Calculated properties

According to r2SCAN, Cs3Cd2Cl7 (I4/mmm) has a softest optical mode frequency at q = 0 (negative if unstable) of 28.38 cm⁻¹, an average high-frequency dielectric constant of 2.902, a long-wavelength index of refraction (isotropic average) of 1.704 and an optical anisotropy Δn (n_e − n_o) of -0.020.
At the HSE06 level, SnSe2 (R-3m) shows a calculated VBM–CBM gap of 0.99 eV. In experiments on SnSe2 (CdI2 type, P-3m1), the band gap is 0.97 eV (single crystal, 300 K, indirect, forbidden transitions, optical absorption edge).
According to HSE06, GaSbTe3 (P21/m) has a calculated VBM–CBM gap of 0.29 eV.
According to r²SCAN+rVV10+SOC, SnSiTe3 (P-31m, trigonal) has an E_f of -0.18 eV atom⁻¹.
According to PBEsol, NbIrCuPt (Pmmm, orthorhombic) has an E_f of -0.33 eV atom⁻¹.
According to PBEsol, ScZn2BiO6 (R3) (remark: doubtful) has a static relative permittivity of 22.1.
According to HSE06, Y4Au3Li (P4/mmm, tetragonal) has a volume of 23.8 Å³ per atom.
At the HSE06 level, TaTiW6 (P4/mmm) shows a calculated VBM–CBM gap of 0.00 eV.
At the r2SCAN level, K2NaTlI4 (P2/m, monoclinic) (remark: without LO-TO splitting) shows a highest-frequency Γ mode without LO–TO splitting of 130 cm⁻¹.
According to optPBE-vdW, GeSbSe3 (R-3) has a volume of 28.4 Å³ per atom.
According to vdW-DF3-opt2, Al6P2AsSb3 (P3m1, trigonal) has an E_f of -0.32 eV atom⁻¹.
At the HSE06 level, Sr2Se3 (I4_1md, tetragonal) (at a pressure of 3 GPa) shows a calculated minimum vertical band gap of 1.176 eV.